Simulation summary

strontium magnesium antimonide SrMg₅Sb₄ [P3̄m1], carriers: electrons by derived from a calculation of masses (PBEsol's bands fitted to HSE06's, without spin-orbit coupling) => limited conduction-band DOS effective mass from HSE06 1.44 m_0
LiSiS [P-3m1] by derived from a calculation of masses (PBEsol's bands fitted to HSE06's, without spin-orbit coupling) => limited conduction-band DOS effective mass from HSE06 0.35 m_0
h-boron nitride [P6₃/mmc] by derived from a calculation of masses (PBEsol's bands fitted to HSE06's, without spin-orbit coupling) => limited conduction-band DOS effective mass from HSE06 2.20 m_0
indium monoiodide [Cmcm] by derived from a calculation of masses (PBEsol's bands fitted to HSE06's, with spin-orbit coupling) => limited conduction-band DOS effective mass from HSE06 0.39 m_0
SrMg2Sb2 [P-3m1] by derived from a calculation of masses (PBEsol's bands fitted to HSE06's, without spin-orbit coupling) => limited conduction-band DOS effective mass from HSE06 1.06 m_0
YHSe [P-6m2] by derived from a calculation of masses (PBEsol's bands fitted to HSE06's, without spin-orbit coupling) => limited conduction-band DOS effective mass from HSE06 0.28 m_0
MgAl2Te4 [R-3m], carriers: electrons by derived from a calculation of masses (PBEsol's bands fitted to HSE06's, with spin-orbit coupling) => limited conduction-band DOS effective mass from HSE06 0.30 m_0
lithium beryllium antimonide LiBeSb [R3m] by derived from a calculation of masses (PBEsol's bands fitted to HSE06's, with spin-orbit coupling) => limited conduction-band DOS effective mass from HSE06 2.20 m_0